Relaxed structures from a DFT study of N on O's site in MgO (Fm-3m)

They can include metastable forms and reference structures, such as a clean host or a free molecule. Learned potentials proposed many of the starting structures, and made any amorphous part.

A periodic cell (Mg80NO79, charge -1), relaxed in HSE06:
160
Lattice="4.2038 8.4076 -8.4076 8.4076 8.4076 4.2038 8.4076 -8.4076 4.2038" pbc="T T T"
Mg 6.305 8.408 -6.355
O 8.411 4.198 -6.303
Mg 4.209 6.311 -6.311
O 6.306 6.271 -6.271
O 8.442 8.408 -6.27
O 8.409 2.102 -4.205
Mg 10.514 2.1 -4.204
O 12.577 2.136 -4.204
Mg 4.204 4.204 -4.204
O 6.307 4.197 -4.197
Mg 8.407 4.205 -4.205
O 10.503 4.211 -4.202
O 4.199 6.303 -4.198
Mg 6.305 6.307 -4.208
O 8.411 6.303 -4.196
Mg 10.508 6.306 -4.203
O 12.613 6.307 -4.202
O 6.305 8.407 -4.201
Mg 8.406 8.408 -4.207
O 10.518 8.408 -4.194
Mg 12.611 8.408 -4.202
O 8.411 10.512 -4.197
Mg 10.508 10.509 -4.203
O 12.613 10.509 -4.202
O 10.503 12.604 -4.203
O 12.577 14.679 -4.204
Mg 6.303 0 -2.1
O 8.408 0 -2.102
Mg 10.512 0 -2.104
O 12.576 0 -2.068
O 2.102 2.136 -2.137
Mg 4.199 2.096 -2.097
O 6.313 2.104 -2.105
Mg 8.408 2.102 -2.102
O 10.502 2.104 -2.099
Mg 12.617 2.096 -2.108
O 14.713 2.136 -2.067
O 4.207 4.21 -2.105
Mg 6.305 4.202 -2.102
O 8.408 4.204 -2.102
Mg 10.51 4.202 -2.103
O 12.608 4.21 -2.099
Mg 14.714 4.199 -2.103
O 16.818 4.209 -2.099
O 6.305 6.306 -2.103
Mg 8.408 6.305 -2.102
O 10.511 6.306 -2.101
Mg 12.612 6.304 -2.1
O 14.716 6.307 -2.103
Mg 6.305 8.408 -2.106
O 8.408 8.408 -2.102
Mg 10.51 8.408 -2.098
O 12.616 8.408 -2.101
Mg 14.716 8.407 -2.102
Mg 8.408 10.51 -2.102
O 10.511 10.509 -2.101
Mg 12.612 10.511 -2.1
O 14.716 10.509 -2.103
Mg 10.51 12.613 -2.103
O 12.608 12.606 -2.099
Mg 14.714 12.616 -2.103
Mg 6.302 -2.1 0
O 8.406 -2.101 0.001
Mg 10.509 -2.101 -0.002
Mg 0.049 0 0
N 2.102 0 0
Mg 4.155 0 0
O 6.309 0 0.001
Mg 8.403 0 0.001
O 10.499 0 0.008
Mg 12.612 0 -0.005
Mg 2.102 2.053 0
O 4.239 2.136 0
Mg 6.302 2.1 0
O 8.406 2.102 0.001
Mg 10.509 2.101 -0.002
O 12.606 2.105 0.006
Mg 14.713 2.1 -0.004
Mg 4.203 4.2 -0.001
O 6.312 4.211 -0.002
Mg 8.408 4.205 0
O 10.508 4.197 -0.007
Mg 12.612 4.204 0
O 14.715 4.211 0.006
Mg 16.815 4.202 -0.001
Mg 6.307 6.306 -0.001
O 8.405 6.303 -0.008
Mg 10.51 6.307 0.004
O 12.617 6.303 -0.006
Mg 14.714 6.306 0.001
O 16.817 6.306 -0.001
Mg 18.921 6.307 -0.001
Mg 8.41 8.408 0.002
O 10.511 8.408 -0.003
Mg 12.611 8.408 0.004
O 14.724 8.408 -0.009
Mg 16.82 8.407 -0.001
O 18.914 8.407 -0.001
Mg 10.51 10.508 0.004
O 12.617 10.512 -0.006
Mg 14.714 10.509 0.001
Mg 6.306 -4.204 2.102
O 8.405 -4.198 2.098
Mg 10.509 -4.208 2.103
Mg 4.198 -2.096 2.097
O 6.312 -2.105 2.107
Mg 8.406 -2.103 2.102
O 10.507 -2.101 2.103
Mg 12.611 -2.104 2.1
Mg 6.301 0 2.101
O 8.407 0 2.106
Mg 10.507 0 2.101
O 12.608 0 2.101
Mg 4.199 2.096 2.097
O 6.312 2.105 2.107
Mg 8.406 2.104 2.102
O 10.507 2.101 2.103
Mg 12.611 2.103 2.1
O 14.713 2.101 2.1
Mg 6.306 4.204 2.102
O 8.405 4.198 2.098
Mg 10.509 4.208 2.103
O 12.615 4.198 2.098
Mg 14.713 4.205 2.102
O 16.815 4.204 2.102
O 6.3 6.303 2.097
Mg 8.413 6.311 2.107
O 10.51 6.272 2.067
Mg 12.607 6.311 2.107
O 14.721 6.303 2.099
Mg 16.815 6.305 2.102
O 18.91 6.303 2.105
O 8.373 8.407 2.066
O 12.647 8.408 2.067
Mg 10.51 8.408 2.151
Mg 8.409 -4.208 4.204
O 10.51 -4.201 4.204
Mg 10.51 -2.106 4.203
O 12.61 -2.101 4.201
O 10.51 0 4.203
Mg 12.612 0 4.201
O 14.705 0 4.193
Mg 10.51 2.107 4.203
O 12.61 2.101 4.201
Mg 14.715 2.102 4.203
O 16.812 2.104 4.196
Mg 8.409 4.208 4.204
O 10.51 4.201 4.204
Mg 12.61 4.208 4.203
O 14.72 4.197 4.202
Mg 16.816 4.202 4.204
O 18.916 4.211 4.197
O 12.646 6.272 4.204
Mg 10.51 6.355 4.204
Mg 12.614 -2.104 6.305
O 12.612 0 6.301
Mg 14.718 0 6.306
Mg 12.614 2.104 6.305
O 14.708 2.105 6.3
Mg 16.821 2.096 6.311

A periodic cell (Mg80NO79, charge +3), relaxed in HSE06:
160
Lattice="4.2038 8.4076 -8.4076 8.4076 8.4076 4.2038 8.4076 -8.4076 4.2038" pbc="T T T"
N 5.718 6.895 -7.466
O 8.326 8.347 -6.323
Mg 8.41 10.524 -6.302
O 8.418 12.618 -6.297
Mg 4.034 6.386 -6.191
Mg 6.224 8.582 -6.191
O 6.293 4.258 -4.262
O 8.34 6.309 -4.269
Mg 12.496 0.119 -4.179
O 8.385 2.116 -4.217
Mg 10.473 2.135 -4.204
O 2.121 4.207 -4.209
Mg 4.207 4.203 -4.203
Mg 8.389 4.214 -4.217
O 10.491 4.217 -4.224
Mg 12.604 4.231 -4.206
O 4.241 6.324 -4.216
Mg 10.527 6.308 -4.202
O 6.283 8.371 -4.217
Mg 8.401 8.404 -4.21
O 10.492 8.4 -4.22
O 8.401 10.506 -4.216
Mg 10.507 10.502 -4.206
O 12.612 10.498 -4.201
O 10.56 12.661 -4.192
Mg 6.296 6.309 -4.011
O 12.907 14.864 -3.998
Mg 6.314 0.007 -2.1
O 8.392 0.013 -2.102
Mg 10.456 0.047 -2.082
O 2.102 2.053 -2.051
Mg 4.193 2.092 -2.092
O 6.285 2.107 -2.099
Mg 8.387 2.118 -2.104
O 10.475 2.128 -2.115
O 14.7 2.137 -2.109
Mg 12.563 2.155 -2.081
O 4.206 4.202 -2.098
Mg 6.294 4.191 -2.074
O 8.38 4.218 -2.12
Mg 10.49 4.21 -2.119
O 12.602 4.215 -2.111
Mg 14.711 4.235 -2.091
O 6.3 6.304 -2.055
Mg 8.411 6.307 -2.091
O 10.493 6.304 -2.128
Mg 12.615 6.308 -2.117
O 14.716 6.309 -2.105
O 8.398 8.402 -2.119
Mg 10.504 8.406 -2.121
O 12.603 8.401 -2.112
Mg 14.71 8.389 -2.106
O 16.822 8.396 -2.094
Mg 8.415 10.507 -2.108
O 10.52 10.521 -2.115
Mg 12.6 10.471 -2.104
O 14.709 10.465 -2.104
Mg 14.714 12.434 -2.123
Mg 10.504 12.609 -2.105
O 12.672 12.689 -2.12
O 12.519 0.094 -2.048
Mg 10.524 6.291 -0.06
Mg 6.36 -2.118 -0.018
O 8.414 -2.107 -0.003
Mg 10.473 -2.096 0.028
Mg 4.272 -0.029 0.016
O 6.309 -0.001 0.011
Mg 8.403 0.007 0.007
O 10.491 -0.003 0.008
Mg 12.573 0.037 0.034
O 4.153 2.055 0.018
Mg 6.305 2.103 0.01
O 8.396 2.113 0.006
Mg 10.493 2.092 -0.017
O 12.611 2.12 0.013
Mg 14.708 2.142 0.029
Mg 2.089 2.245 0.015
Mg 4.213 4.22 0.013
O 6.303 4.2 0.02
Mg 8.398 4.199 -0.019
O 10.501 4.192 -0.03
Mg 12.614 4.205 -0.017
O 14.712 4.209 0.002
Mg 16.806 4.2 -0.001
Mg 6.308 6.306 0.013
O 8.411 6.305 -0.015
O 12.622 6.306 -0.028
Mg 14.724 6.309 -0.021
O 16.792 6.308 -0.002
Mg 18.782 6.321 0.012
Mg 8.409 8.411 -0.024
O 10.509 8.407 -0.027
Mg 12.613 8.407 -0.026
O 14.698 8.408 0.009
Mg 16.787 8.421 0.001
O 18.902 8.399 0.007
Mg 10.514 10.511 -0.014
O 12.608 10.513 -0.004
Mg 14.701 10.49 0.01
O 1.953 -0.293 0.208
Mg 10.509 4.102 1.997
Mg 8.435 6.313 2.006
O 10.531 6.286 1.993
Mg 12.712 6.306 1.998
Mg 10.504 8.386 1.999
Mg 6.346 -4.217 2.102
O 8.428 -4.211 2.102
Mg 10.517 -4.191 2.098
Mg 4.375 -2.107 2.081
O 6.345 -2.106 2.098
Mg 8.422 -2.102 2.106
O 10.52 -2.102 2.098
Mg 12.596 -2.097 2.137
Mg 6.337 0.007 2.109
O 8.408 0 2.104
Mg 10.504 -0.006 2.103
O 12.617 -0.004 2.107
Mg 14.71 0.014 2.131
O 6.297 2.099 2.109
Mg 8.403 2.086 2.1
O 10.509 2.08 2.087
Mg 12.618 2.09 2.102
O 14.719 2.097 2.102
Mg 6.318 4.21 2.116
O 8.433 4.237 2.138
O 12.604 4.213 2.11
Mg 14.733 4.196 2.097
O 16.825 4.2 2.094
O 14.732 6.306 2.091
Mg 16.799 6.309 2.107
O 18.889 6.32 2.091
O 8.435 8.386 2.142
O 12.574 8.383 2.136
O 6.364 6.312 2.158
Mg 10.86 5.952 3.813
O 8.42 -6.289 4.21
O 10.517 -4.172 4.205
O 8.409 -2.1 4.199
Mg 10.51 -2.093 4.207
O 12.626 -2.101 4.221
Mg 8.409 -0.011 4.201
O 10.515 -0.011 4.2
Mg 12.619 -0.011 4.211
O 14.731 -0.006 4.221
Mg 10.523 2.041 4.18
O 12.632 2.077 4.211
Mg 14.741 2.081 4.208
O 16.834 2.09 4.208
Mg 8.437 4.128 4.217
O 10.538 4.11 4.189
Mg 12.706 4.109 4.202
O 14.741 4.182 4.208
Mg 16.831 4.192 4.2
O 12.702 6.275 4.191
Mg 12.602 -2.099 6.301
Mg 14.713 -0.002 6.307
Mg 12.621 2.063 6.307
O 14.717 2.102 6.316
Mg 16.825 2.106 6.303
O 12.558 4.251 6.279

A periodic cell (Mg80NO79, charge +4, net moment 1 μB), relaxed in HSE06:
160
Lattice="4.2038 8.4076 -8.4076 8.4076 8.4076 4.2038 8.4076 -8.4076 4.2038" pbc="T T T"
Mg 4.176 6.278 -6.263
O 6.289 6.345 -6.308
Mg 8.408 6.309 -6.299
Mg 8.388 10.5 -6.314
Mg 6.302 8.412 -6.096
O 8.412 2.104 -4.214
Mg 10.487 2.113 -4.211
Mg 4.208 4.217 -4.201
O 6.305 4.202 -4.2
Mg 8.411 4.204 -4.21
O 10.521 4.189 -4.222
Mg 12.597 4.258 -4.204
O 4.211 6.309 -4.199
Mg 6.302 6.291 -4.17
O 8.398 6.308 -4.221
Mg 10.504 6.309 -4.226
O 6.302 8.412 -4.151
Mg 8.414 8.408 -4.194
O 10.493 8.409 -4.231
O 8.385 10.502 -4.223
Mg 10.495 10.504 -4.222
O 10.497 12.605 -4.223
Mg 12.576 12.553 -4.186
O 12.589 14.687 -4.18
Mg 12.401 -0.022 -4.045
O 14.699 2.051 -2.157
Mg 10.524 8.422 -2.169
Mg 6.365 0.015 -2.114
O 8.415 0.004 -2.107
Mg 10.462 -0.004 -2.062
O 12.654 -0.012 -2.106
O 6.331 2.118 -2.094
Mg 8.422 2.11 -2.108
O 10.531 2.094 -2.114
Mg 12.615 2.112 -2.087
O 2.111 2.186 -2.084
Mg 4.312 2.213 -2.088
O 4.22 4.228 -2.091
Mg 6.333 4.224 -2.098
O 8.426 4.211 -2.102
Mg 10.513 4.195 -2.124
O 12.606 4.2 -2.107
Mg 14.7 4.23 -2.085
O 6.322 6.31 -2.087
Mg 8.405 6.296 -2.138
O 10.507 6.303 -2.139
Mg 12.614 6.305 -2.135
O 14.693 6.307 -2.089
Mg 16.777 6.292 -2.102
O 8.413 8.407 -2.127
O 12.616 8.405 -2.128
Mg 14.719 8.403 -2.125
O 16.776 8.407 -2.106
Mg 8.399 10.518 -2.13
O 10.503 10.523 -2.134
Mg 12.611 10.506 -2.122
O 14.703 10.503 -2.096
Mg 16.796 10.514 -2.104
Mg 10.5 12.627 -2.124
O 12.615 12.603 -2.098
Mg 14.707 12.557 -2.057
Mg 10.5 6.311 -0.142
Mg 8.422 8.396 -0.135
O 10.515 8.412 -0.096
Mg 12.716 8.397 -0.116
Mg 10.5 10.621 -0.121
O 10.511 -4.183 -0.014
Mg 6.354 -2.11 0.01
O 8.416 -2.101 -0.002
Mg 10.508 -2.094 0.002
Mg 4.396 0.007 0.001
O 6.352 0 -0.002
Mg 8.425 -0.002 0.006
O 10.521 -0.002 -0.006
Mg 12.597 -0.004 0.041
O 4.147 2.052 -0.023
Mg 6.351 2.114 0.003
O 8.43 2.106 -0.003
Mg 10.518 2.081 -0.007
O 12.614 2.106 0.007
Mg 14.704 2.119 0.031
Mg 2.104 2.304 0.001
Mg 4.212 4.249 0.004
O 6.309 4.203 0.013
Mg 8.417 4.183 -0.02
O 10.508 4.25 0.048
Mg 12.601 4.212 0.011
O 14.693 4.202 0.006
Mg 16.798 4.193 -0.002
Mg 6.289 6.306 -0.015
O 8.43 6.32 0.036
O 12.563 6.331 0.046
Mg 14.728 6.297 0
O 16.802 6.296 -0.002
Mg 18.861 6.272 0.015
O 14.724 8.405 -0.003
Mg 16.79 8.405 0.005
O 18.883 8.396 -0.028
O 12.585 10.486 0.026
Mg 14.728 10.512 0.001
Mg 10.903 8.81 1.69
O 4.136 -0.004 2.04
Mg 6.297 -4.188 2.098
O 8.408 -4.179 2.105
Mg 10.524 -4.134 2.083
O 6.285 -2.093 2.081
Mg 8.412 -2.086 2.099
O 10.516 -2.089 2.097
Mg 12.616 -2.09 2.107
Mg 6.329 -0.003 2.109
O 8.409 -0.004 2.096
Mg 10.51 -0.013 2.104
O 12.627 -0.003 2.119
Mg 14.711 0 2.109
O 6.287 2.087 2.082
Mg 8.4 2.064 2.099
O 10.519 2.056 2.101
Mg 12.625 2.077 2.114
O 14.715 2.107 2.124
Mg 10.505 4.022 2.103
Mg 6.251 4.153 2.1
O 8.426 4.174 2.106
Mg 14.723 4.197 2.111
O 16.813 4.194 2.106
O 12.559 4.253 2.121
Mg 8.225 6.118 2.071
O 6.28 6.32 2.107
Mg 12.729 6.319 2.115
O 14.729 6.305 2.115
Mg 16.817 6.3 2.105
O 18.915 6.315 2.095
O 12.687 8.419 2.122
O 10.304 6.616 2.288
O 8.734 8.194 2.29
N 9.835 7.717 2.924
O 8.473 -6.404 4.174
O 10.501 -4.15 4.206
O 8.397 -2.092 4.193
Mg 10.505 -2.08 4.199
O 12.616 -2.09 4.212
Mg 8.41 -0.003 4.187
O 10.508 -0.005 4.201
Mg 12.592 -0.003 4.193
O 8.399 2.09 4.194
Mg 10.505 2.06 4.214
O 12.622 2.093 4.212
Mg 14.726 2.094 4.215
O 16.845 2.06 4.25
O 10.497 4.16 4.184
Mg 12.623 4.172 4.205
O 14.707 4.207 4.21
Mg 16.814 4.23 4.196
O 12.509 6.369 4.176
O 14.772 -0.008 4.259
Mg 10.486 6.088 4.366
O 12.587 -4.217 6.294
Mg 14.539 -0.008 6.302
O 14.767 2.05 6.315
Mg 16.83 2.23 6.314
O 12.6 4.207 6.289

A periodic cell (Mg80NO79, charge +3), relaxed in HSE06:
160
Lattice="4.2038 8.4076 -8.4076 8.4076 8.4076 4.2038 8.4076 -8.4076 4.2038" pbc="T T T"
Mg 4.165 6.268 -6.274
O 6.284 6.341 -6.322
Mg 6.296 8.404 -6.115
O 8.418 2.105 -4.214
Mg 10.504 2.104 -4.209
Mg 4.211 4.215 -4.206
O 6.312 4.208 -4.206
Mg 8.415 4.206 -4.212
O 10.52 4.191 -4.22
Mg 12.6 4.242 -4.208
O 4.21 6.309 -4.201
Mg 6.303 6.291 -4.177
O 8.399 6.311 -4.223
Mg 10.505 6.307 -4.226
O 6.301 8.408 -4.159
Mg 8.412 8.406 -4.196
O 10.493 8.408 -4.232
O 8.38 10.495 -4.224
Mg 10.49 10.503 -4.223
O 10.475 12.585 -4.219
Mg 12.563 12.558 -4.185
O 12.519 14.619 -4.153
O 14.701 2.047 -2.163
Mg 10.524 8.422 -2.164
Mg 6.36 0.015 -2.123
O 8.414 0.005 -2.107
Mg 10.473 -0.006 -2.077
O 12.649 -0.019 -2.117
O 6.334 2.123 -2.1
Mg 8.424 2.113 -2.108
O 10.529 2.098 -2.11
Mg 12.615 2.102 -2.103
O 2.131 2.196 -2.119
Mg 4.299 2.197 -2.106
O 4.225 4.228 -2.098
Mg 6.333 4.224 -2.1
O 8.427 4.215 -2.1
Mg 10.515 4.202 -2.118
O 12.609 4.2 -2.108
Mg 14.701 4.223 -2.094
O 6.323 6.311 -2.087
Mg 8.41 6.302 -2.128
O 10.51 6.306 -2.131
Mg 12.613 6.306 -2.131
O 14.698 6.305 -2.095
Mg 16.788 6.292 -2.103
Mg 6.308 8.407 -2.091
O 8.412 8.407 -2.119
O 12.623 8.407 -2.133
Mg 14.725 8.404 -2.125
O 16.792 8.405 -2.107
Mg 8.398 10.514 -2.123
O 10.502 10.521 -2.134
Mg 12.614 10.508 -2.121
O 14.712 10.504 -2.102
Mg 16.806 10.512 -2.105
Mg 10.494 12.62 -2.121
O 12.611 12.593 -2.091
Mg 14.708 12.571 -2.075
Mg 10.504 6.326 -0.105
Mg 8.435 8.399 -0.098
O 10.531 8.427 -0.112
Mg 12.712 8.407 -0.106
Mg 10.509 10.611 -0.108
O 10.509 -4.182 -0.017
Mg 6.338 -2.11 0.005
O 8.408 -2.102 0
Mg 10.504 -2.096 -0.001
Mg 4.375 0.004 -0.024
O 6.345 0.003 -0.006
Mg 8.423 -0.001 0.002
O 10.52 -0.001 -0.006
Mg 12.596 -0.005 0.033
O 4.151 2.054 -0.029
Mg 6.346 2.115 -0.003
O 8.428 2.109 -0.003
Mg 10.517 2.089 -0.006
O 12.614 2.103 0.002
Mg 14.702 2.114 0.026
Mg 2.103 2.279 -0.024
Mg 4.214 4.242 -0.001
O 6.309 4.203 0.008
Mg 8.417 4.199 -0.005
Mg 12.601 4.213 0.008
O 14.693 4.198 0.001
Mg 16.795 4.188 -0.004
O 10.51 4.252 0.048
Mg 6.305 6.307 -0.001
O 8.436 6.326 0.038
O 12.574 6.33 0.032
Mg 14.722 6.298 -0.001
O 16.8 6.292 -0.002
Mg 18.864 6.258 0.018
O 14.732 8.407 -0.013
Mg 16.8 8.404 0.003
O 18.889 8.393 -0.014
O 12.605 10.5 0.006
Mg 14.734 10.517 -0.007
Mg 20.85 8.326 0.112
Mg 10.861 8.761 1.709
O 4.136 -0.003 2.035
Mg 6.304 -4.196 2.098
O 8.409 -4.193 2.103
Mg 10.523 -4.144 2.076
Mg 4.198 -2.099 2.093
O 6.288 -2.094 2.083
Mg 8.409 -2.091 2.097
O 10.515 -2.091 2.095
Mg 12.619 -2.092 2.107
Mg 6.323 -0.003 2.101
O 8.409 -0.003 2.095
Mg 10.511 -0.009 2.103
O 12.626 -0.002 2.117
Mg 4.185 2.091 2.086
O 6.288 2.088 2.08
Mg 8.4 2.075 2.098
O 10.517 2.07 2.101
Mg 12.621 2.085 2.113
O 14.711 2.106 2.12
Mg 10.497 4.06 2.115
Mg 6.27 4.17 2.099
O 8.42 4.186 2.105
Mg 14.713 4.202 2.11
O 16.804 4.192 2.106
O 12.561 4.25 2.117
Mg 8.293 6.186 2.124
O 6.291 6.313 2.107
Mg 12.68 6.334 2.116
O 14.717 6.306 2.11
Mg 16.811 6.298 2.106
O 18.899 6.308 2.107
O 12.702 8.438 2.087
O 10.361 6.598 2.307
O 8.703 8.256 2.305
N 9.922 7.817 3.041
O 8.469 -6.384 4.183
O 10.506 -4.159 4.2
O 8.399 -2.095 4.191
Mg 10.507 -2.084 4.197
O 12.619 -2.091 4.21
Mg 8.412 -0.003 4.186
O 10.512 -0.004 4.198
Mg 12.602 -0.003 4.197
O 8.398 2.09 4.192
Mg 10.507 2.07 4.213
O 12.623 2.095 4.21
Mg 14.726 2.095 4.216
O 16.841 2.068 4.237
O 10.496 4.168 4.194
Mg 12.614 4.189 4.205
O 14.705 4.206 4.209
Mg 16.811 4.22 4.2
O 12.53 6.365 4.184
O 14.772 -0.007 4.258
Mg 10.428 6.131 4.316
O 12.589 -4.219 6.29
Mg 14.579 -0.016 6.315
O 14.764 2.052 6.315
Mg 16.845 2.177 6.316
O 12.606 4.207 6.291

A periodic cell (Mg80NO79, charge +2, net moment 1 μB), relaxed in HSE06:
160
Lattice="4.2038 8.4076 -8.4076 8.4076 8.4076 4.2038 8.4076 -8.4076 4.2038" pbc="T T T"
N 5.766 6.307 -6.851
Mg 6.281 8.523 -6.339
Mg 3.947 6.307 -6.061
O 6.285 4.25 -4.26
O 8.337 6.307 -4.281
O 6.285 8.364 -4.26
Mg 12.653 0.083 -4.167
O 8.404 2.107 -4.224
Mg 10.506 2.115 -4.21
Mg 4.186 4.174 -4.185
Mg 8.392 4.212 -4.231
O 10.494 4.213 -4.226
Mg 10.519 6.307 -4.213
Mg 8.392 8.401 -4.231
O 10.494 8.4 -4.226
O 8.404 10.507 -4.224
Mg 10.506 10.498 -4.21
Mg 12.653 12.531 -4.167
O 10.556 12.665 -4.192
O 4.174 6.307 -4.139
Mg 6.262 6.307 -4.077
O 13.152 14.714 -3.671
Mg 6.31 0.013 -2.114
O 8.401 0.012 -2.114
Mg 10.479 0.035 -2.099
O 12.582 0.034 -2.078
O 2.101 2.107 -2.115
Mg 4.208 2.106 -2.108
O 6.306 2.118 -2.117
Mg 8.399 2.115 -2.117
O 10.494 2.113 -2.117
Mg 12.591 2.135 -2.096
O 14.712 2.125 -2.112
O 4.207 4.204 -2.1
Mg 6.299 4.2 -2.094
O 8.391 4.215 -2.131
Mg 10.499 4.209 -2.124
O 12.602 4.21 -2.114
Mg 14.709 4.214 -2.112
O 6.297 6.307 -2.085
Mg 8.405 6.307 -2.119
O 10.493 6.307 -2.133
Mg 12.611 6.307 -2.121
O 14.711 6.307 -2.114
O 8.391 8.398 -2.131
Mg 10.499 8.404 -2.124
O 12.602 8.403 -2.114
Mg 14.709 8.399 -2.112
Mg 8.399 10.498 -2.117
O 10.494 10.5 -2.117
Mg 12.591 10.478 -2.096
O 14.712 10.488 -2.112
Mg 14.689 12.498 -2.135
Mg 10.479 12.578 -2.099
O 12.582 12.58 -2.078
Mg 10.53 6.307 -0.051
Mg 6.336 -2.101 -0.024
O 8.396 -2.101 0
O 2.136 0.034 -0.033
Mg 4.233 0.036 -0.02
O 6.312 0.015 -0.005
Mg 8.401 0.015 -0.002
O 10.498 -0.003 -0.003
Mg 12.594 0.032 0.018
Mg 2.12 2.135 -0.022
O 4.218 2.116 -0.001
Mg 6.313 2.117 -0.003
O 8.406 2.121 0
Mg 10.502 2.106 -0.009
O 12.609 2.11 -0.002
Mg 14.706 2.114 -0.007
Mg 4.211 4.209 0.003
O 6.32 4.217 0.01
Mg 8.411 4.199 -0.031
O 10.502 4.206 -0.018
Mg 12.611 4.203 -0.018
O 14.709 4.202 -0.011
Mg 16.791 4.193 -0.007
Mg 6.3 6.307 -0.011
O 8.41 6.307 -0.046
O 12.616 6.307 -0.027
Mg 14.711 6.307 -0.025
O 16.78 6.307 -0.009
Mg 18.753 6.307 0.014
Mg 8.411 8.415 -0.031
O 10.502 8.408 -0.018
Mg 12.611 8.41 -0.018
O 14.709 8.411 -0.011
Mg 16.791 8.42 -0.007
O 18.964 8.356 0.012
Mg 10.502 10.507 -0.009
O 12.609 10.504 -0.002
Mg 14.706 10.499 -0.007
Mg 10.438 -2.101 0.065
Mg 8.434 6.307 1.931
O 10.517 6.307 2.03
Mg 12.682 6.307 2.025
Mg 6.325 -4.215 2.093
O 8.408 -4.208 2.098
Mg 10.505 -4.205 2.104
Mg 4.342 -2.101 2.057
O 6.33 -2.101 2.091
Mg 8.403 -2.101 2.111
O 10.497 -2.101 2.115
Mg 12.585 -2.101 2.133
O 4.162 -0.04 2.075
Mg 6.325 0.013 2.093
O 8.408 0.006 2.098
Mg 10.505 0.003 2.104
O 12.615 0.002 2.104
Mg 14.707 0.006 2.11
Mg 4.212 2.123 2.093
O 6.31 2.112 2.107
Mg 8.412 2.099 2.099
O 10.508 2.099 2.089
Mg 12.615 2.1 2.095
O 14.713 2.088 2.086
O 4.219 4.217 2.107
Mg 6.322 4.214 2.113
Mg 10.523 4.174 2.067
O 12.618 4.209 2.088
Mg 14.717 4.193 2.09
O 16.808 4.194 2.09
O 8.428 4.261 2.147
O 14.725 6.307 2.084
Mg 16.782 6.307 2.11
O 18.851 6.307 2.098
O 8.428 8.353 2.147
Mg 10.523 8.439 2.067
O 12.618 8.404 2.088
O 6.369 6.307 2.156
Mg 10.764 6.307 3.944
O 8.409 -6.293 4.202
Mg 8.408 -4.196 4.197
O 10.515 -4.198 4.199
O 8.403 -2.101 4.198
Mg 10.503 -2.101 4.204
O 12.623 -2.101 4.215
Mg 8.408 -0.006 4.197
O 10.515 -0.004 4.199
Mg 12.619 -0.003 4.207
O 14.728 -0.011 4.214
O 8.409 2.092 4.202
Mg 10.527 2.071 4.182
O 12.626 2.09 4.203
Mg 14.721 2.089 4.201
O 16.813 2.085 4.204
O 10.544 4.172 4.171
Mg 12.64 4.17 4.184
O 14.719 4.191 4.199
Mg 16.809 4.191 4.201
O 18.905 4.209 4.201
O 12.685 6.307 4.174
Mg 12.594 -2.101 6.292
O 12.626 -0.011 6.311
Mg 14.73 -0.008 6.317
Mg 12.62 2.083 6.296
O 14.718 2.093 6.311
Mg 16.819 2.107 6.303
O 12.569 4.246 6.279
